Simulation summary

[WC] GaAlO3 (space group R-3), (0001) surface, 13.4 Å film: ionization potential = 6.58 eV
[GGA-PBE] Cd2SeTe (space group R3m), (11-20) surface, 4.5 Å film: ionization potential = 5.51 eV